- Ga1 Mn2 Zn5 (Pbam, #55), neutral interstitial H atom, 32 atoms per supercell: r2SCAN meta-GGA density of states within about 0.4 eV of the Fermi level 0.354 states/eV per atom, spin polarisation near the Fermi level -30.85 %, net spin moment of the cell 24.73 μB, largest spin moment on one atom 3.527 μB
- MgZrIn6 (P4/mmm), Ag substituting for Mg, 1 in 4: r2SCAN+D3(BJ)-ATM density of states within about 0.4 eV of the Fermi level 0.431 states/eV per atom
- Ti4GeC2Bi (P-6m2), neutral Bi-on-Ti antisite (site 2 of 2), 32-atom cell: HSEsol density of states within about 0.4 eV of the Fermi level 0.459 states/eV per atom
- Hf2 Se5 Te3 Zr2 (P3m1, #156), neutral Hf-on-Zr antisite defect (site 1 of 2), 36 atoms per supercell: rev-vdW-DF2 density of states within about 0.4 eV of the Fermi level 0.267 states/eV per atom
- Nb8CN3 (P-3m1): DFT (PBEsol) density of states within about 0.4 eV of the Fermi level 0.414 states/eV per atom
- Heusler UNi2In: DFT (PBEsol) density of states within about 0.4 eV of the Fermi level 1.629 states/eV per atom
- Au1 Cu1 Sn2 (P-3m1, #164): r2SCAN+D3(BJ)-ATM density of states within about 0.4 eV of the Fermi level 0.303 states/eV per atom
- Ge1 Mo2 Si7 W2 (P4mm, #99), neutral Ge monovacancy, 48 atoms per supercell: HSE12s density of states within about 0.4 eV of the Fermi level 0.208 states/eV per atom